Calculations on Cu2 Ga3 Ta1 in P4/mmm with DFT-LDA (remark: doubtful: it includes the strain energy of another functional's geometry) yield an energy of formation of -0.04 eV per atom.

Calculations on Cu1 Hg2 In1 S3 Te1 in P1 with BEEF-vdW yield an energy of formation of -0.26 eV per atom.

With RPA@r2SCAN, we obtain for Cr1 Ta1 W2 in Imm2 an energy of formation of 0.02 eV per atom.

With MACE-MPA-0 (machine-learned potential), we obtain for Mg1 Ti1 Zr2 in P4/mmm an energy of formation of -0.01 eV per atom.

Calculations on Sn2HfSiO6 in R3 with SCAN (remark: doubtful: it includes the strain energy of another functional's geometry) yield an energy of formation of -2.51 eV per atom.

Calculations on MgRuSn in Pmmm with HSE06 hybrid DFT yield an energy of formation of -0.23 eV per atom.

Calculations on Au1 Cu1 Rb2 Se2 in C2/m with r2SCAN+D3(BJ)-ATM+SOC yield an energy of formation of -0.82 eV per atom.

With rSCAN, we obtain for Al1 Ga1 S2 Se1 in Cm (remark: doubtful: it includes the strain energy of another functional's geometry) an energy of formation of -0.98 eV per atom.

Calculations on Pb1 S1 Se1 Sn1 in R-3m with DFT (PBEsol) yield an energy of formation of -0.50 eV per atom.

Calculations on ZrSn2S2Se4 in P3m1 with HSE06+D3(BJ) yield an energy of formation of -0.89 eV per atom.

With BEEF-vdW, we obtain for Hf1 P2 Sc1 in P4/mmm an energy of formation of -1.39 eV per atom.

Calculations on TaNi2Si3 in P-4m2 with RPA@r2SCAN yield an energy of formation of -0.24 eV per atom.

With HSE06 hybrid DFT, we obtain for Cu3 Ni1 Sc4 in P4/mmm an energy of formation of -0.33 eV per atom.

Calculations on Hf3 Rh2 Ta1 in P4/mmm with DFT-LDA (remark: doubtful: it includes the strain energy of another functional's geometry) yield an energy of formation of -0.60 eV per atom.

With HSE06+D3(BJ), we obtain for Ag1 Cl12 Ta2 in P-1 an energy of formation of -1.24 eV per atom.

Calculations on IrClBr3 in Cc with DFT (PBEsol) (remark: doubtful: it includes the strain energy of another functional's geometry) yield an energy of formation of -0.43 eV per atom.

With SCAN+rVV10, we obtain for As2 In7 P2 Sb3 in I-4m2 an energy of formation of -0.20 eV per atom.

Calculations on In1 Nb1 Ti1 Zn1 in P4mm with TPSS yield an energy of formation of -0.13 eV per atom.

Calculations on HgZnS2 in Pmn21 with PET-OMAD-S (machine-learned potential) yield an energy of formation of -0.50 eV per atom.

With DFT (PBEsol), we obtain for Mo1 Se4 Ti1 in P-6m2 (remark: doubtful: it includes the strain energy of another functional's geometry) an energy of formation of -0.82 eV per atom.

With HSE06 hybrid DFT, we obtain for Sc2Cu3Zn in P-3m1 an energy of formation of -0.24 eV per atom.

Calculations on Cd1 Hg3 Mg2 Sc6 in Cmmm with r2SCAN+SOC (remark: doubtful: it includes the strain energy of another functional's geometry) yield an energy of formation of -0.39 eV per atom.

Calculations on ordered SnSe0.75Te0.25 in Cmmm with DFT (PBEsol) yield an energy of formation of -0.41 eV per atom.

With mBEEF, we obtain for Al5 B2 N5 P2 in R3m (remark: doubtful: it includes the strain energy of another functional's geometry) an energy of formation of -0.92 eV per atom.